First-principles data

According to ωB97M-V/SMD//B3LYP-D4, intermediate 2 of the Si(OH)2F-OSiH3 + HF2⁻ reaction in water (Si–O scission, cluster model of SiO2) (4 further explicit waters, etchant at 1 mol/L, associative path; at this point: adduct) has a Si(central)–O(leaving) Wiberg index of 0.35, a charge of the central Si in Knizia's intrinsic atomic orbital scheme of 1.97 e and a leaving-oxygen IAO charge of -0.86 e.
At the ωB97M-V/SMD//B3LYP-D4 level, the first transition state in the aqueous cleavage of the Si-O bond of Si(OSiH3)2(OH)-OH (a cluster model of SiO2) by HO2⁻ (keeping its O-O bond) (3 further explicit waters, etchant at 1 mol/L, associative path; at this point: Si-O forms) shows a Si(central)–O(leaving) Wiberg index of 0.78, a charge of the central Si in Knizia's intrinsic atomic orbital scheme of 1.89 e, a leaving-oxygen IAO charge of -0.92 e and a bond order (Wiberg) of the nascent Si–O bond of 0.16.
According to ωB97M-V/SMD//B3LYP-D4, the first transition state in the aqueous cleavage of the Si-O bond of Si(OSiH3)(OH)2-OH (a cluster model of SiO2) by H2F3⁻ (3 further explicit waters, etchant at 1 mol/L, associative path; at this point: Si-F forms and H transfer) has a Si(central)–O(leaving) Wiberg index of 0.71, a charge of the central Si in Knizia's intrinsic atomic orbital scheme of 1.92 e, a leaving-oxygen IAO charge of -0.89 e and a bond order (Wiberg) of the nascent Si–F bond of 0.21.